DFT results

We ran r²SCAN+rVV10 on the reaction P=O + NH3 → P(NH2)-OH of one molecule with one P=O bond in B- and P-doped silica glass with B:P:Si = 3:2:14 (simulated as Si₂₈B₆P₄O₇₅) (at one 1.45 Å bond picked for a low transition state, with the attacked P bonded to O at 1.45, O at 1.56, O at 1.57 and O at 1.58 Å, and the double bond's O to P at 1.45 Å, the 2nd of 2 such, before the molecule comes) (remark: the glass is a bond-switching model) and found that its Bader charge of the attacked P is 3.76 e and its Bader charge of the double bond's O is -1.46 e. When the reaction P-O + H2 → P-H + H-O of one molecule with one P-O bond in Si₃₂P₄O₇₄ model of phosphosilicate glass with one phosphorus atom per eight silicon atoms (at one 1.57 Å bond picked as typical, with the attacked P bonded to 4 O, and the leaving O to 1 P and 1 Si at an angle of 153° to the bond, before the molecule comes) is calculated with r²SCAN+rVV10 (remark: the glass is a bond-switching model), the Bader charge of the attacked P is 3.78 e and the Bader charge of the leaving O is -1.61 e.